{"formula": "N-for-O substitution in amorphous In-Zn oxide with 1 In to every 1 Zn", "case": "4-fold O site, pre-defect In–O distances 2.08/2.09/2.26/2.33 Å", "xc": "DD-PBE0", "remark": "a learned potential made the glass; not checked against measurements, and a related check on crystals missed; one site in one model; includes a lasting rearrangement of the glass", "transition level below conduction band (+1/-1) [eV]": 0.95, "transition level above valence band (+1/-1) [eV]": 1.65}
{"formula": "an interstitial O2 molecule in amorphous In-Ga-Zn oxide (In:Ga:Zn = 4:1:1)", "case": "at a site beside a void where it rests at charge 0 as a triplet O2 molecule, with O bonded to In at 2.49 Å, and O bonded to no metal", "xc": "HSE06 hybrid DFT", "remark": "a learned potential made the glass; not checked against measurements, and a related check on crystals missed; one site in one model; includes a lasting rearrangement of the glass", "transition level below conduction band (0/-1) [eV]": 0.63, "transition level below conduction band (-1/-2) [eV]": 0.59}
{"formula": "nitrogen substituting for oxygen in amorphous indium gallium zinc oxide (In:Ga:Zn = 2:1:2)", "case": "oxygen position formerly bound to one zinc (1.96 Å) and three indium atoms (2.10, 2.18, 2.33 Å)", "xc": "r2SCAN meta-GGA", "remark": "a learned potential made the glass; not checked against measurements, and a related check on crystals missed; a single hole may be bound too weakly; one site in one model; may include the glass's own relaxation; includes a lasting rearrangement of the glass", "transition level below conduction band (+1/0) [eV]": 0.04, "transition level above valence band (+1/0) [eV]": 1.24}
{"formula": "oxygen interstitial (O_i) in a-In-Ga-Zn-O with In:Ga:Zn = 1:3:6", "case": "at a site where it rests at charge 0 as a peroxide ion, with O bonded to Zn at 2.04 Å, In at 2.27 Å, Zn at 2.34 Å, and O bonded to Zn at 1.99 Å, Zn at 2.12 Å", "xc": "HSE06 (relaxed in HSE06)", "remark": "a learned potential made the glass; not checked against measurements, and a related check on crystals missed; the RPA puts such levels lower in energy; one site in one model", "transition level below conduction band (0/-2) [eV]": 1.10}
{"formula": "N-for-O substitution in amorphous In-Ga oxide with 3 In to every 1 Ga", "case": "in place of an O atom that was bonded to two Ga (1.89, 1.98 Å) and two In (2.15, 2.45 Å)", "xc": "HSE06 hybrid DFT", "remark": "a learned potential made the glass; not checked against measurements, and a related check on crystals missed; the RPA puts such levels lower in energy; one site in one model", "transition level below conduction band (+1/-1) [eV]": 0.31}
{"formula": "an O vacancy in amorphous Ga-Zn oxide (Ga:Zn = 2:1)", "case": "168-atom sample no. 6", "xc": "HSE06 (relaxed in HSE06)", "remark": "a learned potential made the glass; not checked against measurements; the RPA puts such levels lower in energy; corrected for the glass's own relaxation", "transition level below conduction band (+2/0, between each charge's most stable site) [eV]": 0.69}
{"formula": "interstitial O in amorphous Ga-Zn oxide (Ga:Zn = 1:5)", "case": "at a site where it rests at charge 0 as a peroxide ion, with O bonded to Zn at 1.94 Å, Zn at 2.00 Å, and O bonded to Zn at 1.96 Å, Zn at 1.97 Å", "xc": "HSE06 hybrid DFT", "remark": "a learned potential made the glass; not checked against measurements, and a related check on crystals missed; the RPA puts such levels lower in energy; one site in one model", "transition level below conduction band (0/-2) [eV]": 1.13}
{"formula": "interstitial hydrogen in amorphous gallium zinc oxide (Ga:Zn = 1:1)", "case": "number of atoms: 162, sample index: 2", "xc": "HSE06 hybrid DFT", "remark": "a learned potential made the glass; not checked against measurements; the RPA puts such levels lower in energy; corrected for the glass's own relaxation", "transition level below conduction band (+1/-1, between each charge's most stable site, counting only the hydride at -1) [eV]": -0.10, "transition level below conduction band (+1/-1, between each charge's most stable site) [eV]": -0.06}
{"formula": "hole-induced peroxide defect in amorphous Ga₂O₃ (self-trapped holes, net charge +2)", "case": "on atoms no more than a few Å from an O site at the VB top that originally had 1.78 Å, 1.92 Å and 1.94 Å bonds to Ga", "xc": "HSE06 hybrid DFT", "remark": "a learned potential made the glass; not checked against measurements, and a related check on crystals missed; one site in one model", "transition level below conduction band (+2/0) [eV]": 2.23, "transition level above valence band (+2/0) [eV]": 1.34}
{"formula": "N-for-O substitution in amorphous In-Zn oxide with 1 In to every 2 Zn", "case": "threefold O site in the pristine host, with Zn at 1.88 Å and In at 2.03 and 2.05 Å", "xc": "HSE06 (relaxed in HSE06)", "remark": "a learned potential made the glass; not checked against measurements, and a related check on crystals missed; the RPA puts such levels lower in energy; one site in one model", "transition level below conduction band (+1/-1) [eV]": 0.78}
{"formula": "oxygen interstitial (O_i) in a-In-Ga-Zn-O with In:Ga:Zn = 3:2:1", "case": "at a site where it rests at charge 0 as a peroxide ion, with O bonded to Zn at 2.10 Å, In at 2.13 Å, In at 2.37 Å, and O bonded to Ga at 2.08 Å, In at 2.27 Å, In at 2.58 Å", "xc": "HSE06 (relaxed in HSE06)", "remark": "a learned potential made the glass; not checked against measurements, and a related check on crystals missed; the RPA puts such levels lower in energy; one site in one model", "transition level below conduction band (0/-2) [eV]": 0.76}
{"formula": "oxygen interstitial (O_i) in a-In-Ga-Zn-O with In:Ga:Zn = 1:1:4", "case": "at a site where it rests at charge 0 as a peroxide ion, with O bonded to Zn at 2.02 Å, Zn at 2.06 Å, In at 2.62 Å, and O bonded to Zn at 2.03 Å, Zn at 2.05 Å, Zn at 2.10 Å", "xc": "HISS", "remark": "a learned potential made the glass; not checked against measurements, and a related check on crystals missed; a single hole may be bound too weakly; one site in one model", "transition level below conduction band (0/-1) [eV]": 0.69, "transition level below conduction band (-1/-2) [eV]": 1.36, "transition level above valence band (0/-1) [eV]": 2.59, "transition level above valence band (-1/-2) [eV]": 1.92}